Calculated properties

HfSiSe [P4/nmm, No. 129], (001) in-plane biaxial strain of +2%, no out-of-plane cell relaxation
functional: DFT (PBEsol)
mean distance to the nearest neighbour: 2.712 Å
shortest distance from Se to its first shell of neighbours: 2.774 Å
longest distance from Se to its first shell of neighbours: 3.256 Å

Cu2BC2 [I4/mmm, No. 139], constrained to the Li2BC2 lattice
functional: DFT (PBE)
mean distance to the nearest neighbour: 1.711 Å
mean distance from the Cu site to its 5 nearest neighbours: 2.177 Å

Li4CoAuIn2 [R3m, No. 160], constrained to the Li4CoCuIn2 lattice
functional: DFT (PBEsol)
mean distance to the nearest neighbour: 2.597 Å
mean distance from the Au site to its 14 nearest neighbours: 2.870 Å

TaSnSe4 [P2/m, No. 10], constrained to the TaSnS4 lattice
functional: PBE+D3(BJ)
mean distance to the nearest neighbour: 2.582 Å
mean distance from the Se site to its 3 nearest neighbours: 2.630 Å

MgCd2ZnTe4 [I-4, No. 82], (001) in-plane biaxial strain of +1%, no out-of-plane cell relaxation
functional: DFT (PBE)
mean distance to the nearest neighbour: 2.766 Å
shortest distance from Mg to its first shell of neighbours: 2.830 Å
longest distance from Mg to its first shell of neighbours: 2.830 Å

ordered Ta0.5Nb0.5Co3 [P4/mmm, No. 123], uniaxial strain ∥ [001]: +2.4%, transverse dimensions constant
functional: DFT (PBE)
mean distance to the nearest neighbour: 2.568 Å
shortest distance from Nb to its first shell of neighbours: 2.568 Å
longest distance from Nb to its first shell of neighbours: 2.598 Å

Pb5Ge2Si5 [P3m1], on the lattice of Sn5Ge2Si5
functional: DFT-LDA
mean distance to the nearest neighbour: 2.499 Å
mean distance from the Pb site to its 4 nearest neighbours: 2.739 Å

MnCoB [Pnma, No. 62], constrained to the MnCoP lattice
functional: DFT (PBEsol)
mean distance to the nearest neighbour: 2.206 Å
mean distance from the B site to its 9 nearest neighbours: 2.328 Å

LaLuO3 [P3m1]
functional: DFT (PBE)
remark: doubtful
mean distance to the nearest neighbour: 2.279 Å
longest distance from La to its first shell of neighbours: 2.690 Å

VPtNi [Pmmm, No. 47], (001) in-plane biaxial strain of +3%, no out-of-plane cell relaxation
functional: DFT (PBEsol)
mean distance to the nearest neighbour: 2.566 Å
shortest distance from Ni to its first shell of neighbours: 2.465 Å
longest distance from Ni to its first shell of neighbours: 2.752 Å

TiSSe [P3m1, No. 156], constrained to the ZrSSe lattice
functional: PBE+D3(BJ)
mean distance to the nearest neighbour: 2.514 Å
mean distance from the Ti site to its 6 nearest neighbours: 2.543 Å

CdZn3O4 [P3m1], on the lattice of MgZn3O4
functional: DFT (PBEsol)
mean distance to the nearest neighbour: 1.944 Å
mean distance from the Cd site to its 4 nearest neighbours: 2.110 Å

CsPbCl3 [R3m, No. 160], (0001) in-plane biaxial strain of +1%, no out-of-plane cell relaxation
functional: DFT (PBEsol)
mean distance to the nearest neighbour: 3.044 Å
shortest distance from Cs to its first shell of neighbours: 3.922 Å
longest distance from Cs to its first shell of neighbours: 4.044 Å

NiCu [C2/m, No. 12], sheared by +1.2% between the [001] and [010] axes
functional: DFT (PBE)
mean distance to the nearest neighbour: 2.479 Å
shortest distance from Cu to its first shell of neighbours: 2.489 Å
longest distance from Cu to its first shell of neighbours: 2.566 Å

Na9Sn4 [Cmcm, No. 63], sheared by +4.5% between the [010] and [001] axes
functional: DFT (PBE)
mean distance to the nearest neighbour: 3.150 Å
shortest distance from Sn to its first shell of neighbours: 2.847 Å
longest distance from Sn to its first shell of neighbours: 3.435 Å

TaNb2AsO10 [Pm, No. 6], constrained to the TaNb2VO10 lattice
functional: r2SCAN meta-GGA
mean distance to the nearest neighbour: 1.825 Å
mean distance from the As site to its 5 nearest neighbours: 1.783 Å

Li2H2SeO5 [P21], -2.4% uniaxial strain along [001], other dimensions held
functional: DFT (PBEsol)
mean distance to the nearest neighbour: 1.512 Å
shortest distance from H to its first shell of neighbours: 0.992 Å
longest distance from H to its first shell of neighbours: 0.995 Å

Nb2Zr2C3N [R-3m, No. 166], constrained to the Hf2Zr2C3N lattice
functional: DFT (PBEsol)
mean distance to the nearest neighbour: 2.287 Å
mean distance from the Nb site to its 6 nearest neighbours: 2.265 Å

Ag3Zn3Ge2 [Pmm2, No. 25], (001) in-plane biaxial strain of +2.4%, no out-of-plane cell relaxation
functional: r2SCAN meta-GGA
mean distance to the nearest neighbour: 2.806 Å
shortest distance from Zn to its first shell of neighbours: 2.788 Å
longest distance from Zn to its first shell of neighbours: 3.010 Å

AuSn [Pnma, No. 62]
functional: DFT (PBEsol)
mean distance to the nearest neighbour: 2.792 Å
lattice constant a: 8.618 Å
lattice constant b: 3.572 Å
lattice constant c: 5.549 Å
mean distance from the Sn site to its 8 nearest neighbours: 3.051 Å

SnMoS4 [P-6m2], +4.5% uniaxial strain along [0001], other dimensions held
functional: PBE+D3(BJ)
mean distance to the nearest neighbour: 2.503 Å
shortest distance from Mo to its first shell of neighbours: 2.458 Å
longest distance from Mo to its first shell of neighbours: 2.458 Å

ordered InP0.75As0.25 [Amm2, No. 38], uniaxial strain ∥ [001]: +2%, transverse dimensions constant
functional: DFT (PBEsol)
mean distance to the nearest neighbour: 2.573 Å
shortest distance from As to its first shell of neighbours: 2.620 Å
longest distance from As to its first shell of neighbours: 2.629 Å

Ti2SSe3 [P3m1], on the lattice of Mo2SSe3
functional: PBE+D3(BJ)
mean distance to the nearest neighbour: 2.477 Å
mean distance from the Ti site to its 6 nearest neighbours: 2.491 Å

Ti3MoSi3Ge [Pm, No. 6], uniaxial strain ∥ [100]: -3%, transverse dimensions constant
functional: r2SCAN meta-GGA
mean distance to the nearest neighbour: 2.562 Å
shortest distance from Ge to its first shell of neighbours: 2.612 Å
longest distance from Ge to its first shell of neighbours: 2.871 Å

RuCrCN [P-6m2, No. 187], constrained to the RuMoCN lattice
functional: DFT (PBEsol)
remark: doubtful
mean distance to the nearest neighbour: 2.101 Å
mean distance from the Cr site to its 6 nearest neighbours: 2.078 Å

WMo3S8 [Pmm2], +3% biaxial strain in the (010) plane, other dimensions held
functional: PBE+D3(BJ)
mean distance to the nearest neighbour: 2.422 Å
shortest distance from W to its first shell of neighbours: 2.418 Å
longest distance from W to its first shell of neighbours: 2.426 Å

Li6S2HBr [C2, No. 5], constrained to the Li6S2HI lattice
functional: DFT (PBEsol)
mean distance to the nearest neighbour: 2.185 Å
mean distance from the Br site to its 10 nearest neighbours: 3.118 Å

GaAlO3 [Cm, No. 8], sheared by +2.4% between the [001] and [010] axes
functional: DFT (PBE)
mean distance to the nearest neighbour: 1.841 Å
shortest distance from Al to its first shell of neighbours: 1.790 Å
longest distance from Al to its first shell of neighbours: 2.103 Å

cubic perovskite BaTiO3, (001) in-plane biaxial strain of +2.4%, no out-of-plane cell relaxation
functional: r2SCAN meta-GGA
mean distance to the nearest neighbour: 2.190 Å
shortest distance from Ba to its first shell of neighbours: 2.861 Å
longest distance from Ba to its first shell of neighbours: 2.895 Å

CuFe2Co2Ni7 [P-4m2, No. 115], sheared by +2.25% between the [110] and [001] axes
functional: DFT (PBEsol)
mean distance to the nearest neighbour: 2.417 Å
shortest distance from Cu to its first shell of neighbours: 2.459 Å
longest distance from Cu to its first shell of neighbours: 2.510 Å

Sc2SSeTe, sheet
functional: DFT (PBEsol)
mean distance to the nearest neighbour: 2.628 Å
height between the outermost atoms: 6.311 Å
lattice constant a: 3.894 Å
mean distance from the Sc site to its first shell of neighbours: 2.689 Å

ordered Al0.25Ga0.75As [P-43m, No. 215], constrained to the AlIn3As4 lattice
functional: DFT (PBEsol)
mean distance to the nearest neighbour: 2.583 Å
mean distance from the Ga site to its 4 nearest neighbours: 2.588 Å